Calculated properties

Q: What does r²SCAN give for neutral Va$_{\mathrm{Ga}}$ (site 1 of 3) in Ga$_{3}$BN$_{3}$P (P3m1, no. 156) (32 atoms per supercell) (remark: doubtful: the moment doesn't fit the electron count, so bands are partly filled on this k-mesh)?
A: The net magnetic moment of the simulation cell (spin only) is 2 μ_B and the largest local magnetic moment (spin contribution) is 0.538 μ_B.

Task: estimate the PBEsol result for neutral Cl$_{\mathrm{Mn}}$ in Tl$_{2}$MnCl$_{2}$Br$_{4}$ (I4/mmm, no. 139) (36 atoms per supercell) (remark: doubtful: the moment doesn't fit the electron count, so bands are partly filled on this k-mesh).
Answer: net magnetic moment of the simulation cell (spin only) 9 μ_B and largest local magnetic moment (spin contribution) 2.845 μ_B

Task: estimate the MACE-MPA-0 (machine-learned potential) result for Al$_{4}$PAsSb$_{2}$ (Cm, no. 8).
Answer: Debye temperature from elastic constants 323.2 K

Q: What does r²SCAN give for InAlAsSb (R3m, no. 160)?
A: The theoretical gap between the highest occupied and lowest unoccupied levels is 0.092 eV.

Task: estimate the r²SCAN result for Mn$_{2}$Fe$_{3}$Pd$_{3}$Ni$_{2}$ (P4mm, no. 99) (remark: not the ground state).
Answer: magnetic moment 2.0 Bohr magnetons per atom

Q: What does PBEsol give for Cd$_{\mathrm{Mn}}$ in MnAuSe$_{4}$ (P2/m, no. 10) (with 12.5% cadmium)?
A: The average DOS within approximately ±0.4 eV of the Fermi level is 0.395 states/eV per atom, the spin polarization ratio near the Fermi energy is -41.90 %, the net magnetic moment of the simulation cell (spin only) is 14.8 μ_B and the largest local magnetic moment (spin contribution) is 2.364 μ_B.

Q: What does LDA give for neutral Va$_{\mathrm{Al}}$ (next to 9 Al and 3 Cu) in MoCuAl$_{10}$ (P$\bar{1}$, no. 2) (relative to the pure elements, supercell of 36 atoms) (remark: doubtful: it includes the strain energy of another functional's geometry)?
A: The E$_{form}$ is 0.4 eV.

Task: estimate the HSE06 result for NbPt6Sn (P4/mmm).
Answer: average DOS within approximately ±0.4 eV of the Fermi level 0.436 states/eV per atom

Task: estimate the WC result for N substituting for O (site 4 of 4) in SrVSi2O7 (Cmcm) (1 in 28) (remark: doubtful: it includes the strain energy of another functional's geometry).
Answer: substitution energy 2.9 eV

Q: What does HSE06 give for a neutral Ti vacancy (13-fold site) in Ti6CoGa2 (P-62m) (27-atom cell)?
A: The average DOS within approximately ±0.4 eV of the Fermi level is 0.651 states/eV per atom.

Task: estimate the MACE-MPA-0 (machine-learned potential) result for TaNb$_{3}$Ru$_{2}$ (Amm2, no. 38).
Answer: E$_{form}$ -0.2 eV atom⁻¹

Task: estimate the HSE06 result for CuAg$_{3}$Si$_{2}$S$_{2}$Se$_{4}$ (P1, no. 1).
Answer: mean separation ⟨d⟩ between silver and its 4 closest neighbors 2.654 Å